Calculated properties

| Crystal | Symmetry | Case | Method | Result | measured |
|---|---|---|---|---|---|
| AuPSe4 | P42/mcm | - | DFT-HSE06 | calculated direct band gap 1.81 eV | - |
| Al3VO6 | #2 | - | r²SCAN+U | calculated direct band gap 1.57 eV | - |
| Al2(CN2)3 | #65 | - | DFT-PBE | volume 28 Å³ per atom | - |
| Mn3Fe4Co2Si3 | Imm2 | - | DFT-PBE | magnetic moment per atom 0.9 μ_B/atom | - |
| Cs2NaTaS4 | Fddd | - | DFT-r2SCAN | theoretical density 3.44 g/cm³; ΔE vs. competing phases 26 meV atom⁻¹; cohesion energy 4.23 eV/atom | - |
| LiCrVCl6 | #43 | - | DFT-PBE | formation energy per atom -1.3 eV/atom | - |
| ZrCl2 | #156 | - | r²SCAN+rVV10 | magnetic moment per atom 0.0 μ_B/atom | - |
| NaBiO2 | #105 | - | r²SCAN+rVV10 | magnetic moment per atom 0.0 μ_B/atom | - |
| cubic perovskite RbSnBr3 | - | - | r²SCAN+rVV10 | formation energy per atom -1.3 eV/atom | - |
| Ti9N | #164 | - | DFT-r2SCAN | maximum local magnetic moment 0.09 μB; Js 0.02 T; magnitude of the spin polarization at the Fermi level 6 %; lowest energy among non-FM spin configurations, referenced to FM 3.5 meV per magnetic atom | - |
| AgCoF4 | #65 | - | r²SCAN+U | volume 14 Å³ per atom | - |
| BaNiRuAs2 | #119 | - | DFT-r2SCAN | theoretical density 7.16 g/cm³; ΔE vs. competing phases 38 meV atom⁻¹; cohesion energy 4.49 eV/atom; DOS at EF 0.67 per eV per atom | - |
| Eu2Au2Cd | #71 | - | DFT-r2SCAN | magnetic moment per atom 2.9 μ_B/atom | - |
| K2Cu3FeS4 | #21 | - | DFT-r2SCAN | theoretical density 3.88 g/cm³; ΔE vs. competing phases -37 meV atom⁻¹; cohesion energy 3.80 eV/atom | - |
| K3CrS4 | Fmm2 | - | DFT-HSE06 | Eg (HSE06) 0.79 eV | - |
| Cs2Se | #225 | - | DFT-PBE | volume 51 Å³ per atom | - |
| MnB2O4 | #82 | start: HSE06 | DFT (HSE06) | HSE06 band gap before the G0W0 quasiparticle correction 5.85 eV | - |
| Zr2BeC2 | R3m | - | DFT-r2SCAN | volume 12 Å³ per atom | - |
| rock-salt ZrN | - | - | DFT-PBE | formation energy per atom -1.7 eV/atom | formation enthalpy -87 kcal/mol (298 K) |
| half-Heusler LiCdSb | - | - | DFT-r2SCAN | calculated bandgap energy 0.8 eV | - |
| ZnHfN2 | #156 | - | DFT-r2SCAN | formation energy per atom -1.2 eV/atom | - |
| Ba3Pd2O5 | #71 | - | DFT-r2SCAN | magnetic moment per atom 0.0 μ_B/atom | - |
| CaIn2P2 | #166 | - | DFT-r2SCAN | formation energy per atom -0.8 eV/atom | - |
| SrIn4 | #166 | - | DFT-r2SCAN | magnetic moment per atom 0.0 μ_B/atom | - |